Task: estimate the HSE06-D3(BJ)//r2SCAN+rVV10 result for the reaction SiHCl3(g) → SiHCl2* + Cl* (dissociative adsorption; the two halves go to the two atoms of one dimer) at whichever two nearby dimer atoms give the lowest path (bare Ge and bare Ge) on clean Si(001)-(2×1) with its surface layer replaced by Ge (surface cell area 2.36 nm²) (remark: not checked against measurements).
Answer: adsorption energy of the reactant before it reacts (negative values mean binding) -0.55 eV and overall reaction energy, from the separated reactants to the product -1.90 eV

Task: estimate the ωB97M-V//r2SCAN+rVV10 result for the reaction C-H* + Hf(NMe2)4 → C-Hf(NMe2)3* + HNMe2 (ligand exchange on a hydrogen-ended surface) on diamond(111), with one H on each top C atom (surface cell area 0.88 nm²) (remark: not checked against measurements).
Answer: energy of the separated products relative to the separated reactants 0.97 eV and reaction energy ΔE, separated reactants → separated products, at the most favorable site found 0.87 eV

Q: What does rev-vdW-DF2 give for Se-site Bi in free-standing InSe single layer (remark: not checked against measurements)?
A: The neutral defect formation energy (solid bismuth and solid selenium references) is 2.20 eV.

Task: estimate the r²SCAN result for an unsupported Ø 0.46 nm nanowire with [110] axial orientation, made of AlPt in No. 198 (modeled as a periodic Al₄Pt₄ cell of 8 atoms).
Answer: broken-bond fraction of the ideal bulk-truncated structure (bulk bonds ≤ 3.12 Å) 58 % and undercoordinated atom fraction (as cut, before relaxation) 100 %